B6CuSi [Cmce]
functional: HSEsol
formation enthalpy: 0.0 eV per atom

AuBaC3N3 [P21/m]
functional: r2SCAN
calculated E_g^dir: 2.26 eV

KCr2O4 [C2/m]
functional: PBE
formation enthalpy: -1.9 eV per atom

Cr3Sb3TeZn [P3m1]
functional: r2SCAN
formation enthalpy: -0.2 eV per atom

Co2Fe4IrNi [P4mm]
functional: r2SCAN
total magnetic moment per atom: 2.2 μB/atom

HfIrZr [I4mm]
functional: r2SCAN
mass per unit volume: 13.48 g/cc
formation energy ΔE_cp relative to the most competing phases: 126 meV per atom
energy of cohesion: 7.08 eV per atom
total DOS at the Fermi energy: 0.63 per eV per atom

CuNaO6V2 [R3]
functional: the RPA on the volume (on PBEsol's orbitals)
V_0 (RPA): 10.35 Å3/atom

HoPd4Au2Tl [I4/mmm]
functional: vdW-DF3-opt2
remark: 4f moments left out
total magnetic moment per atom: 0.0 μB/atom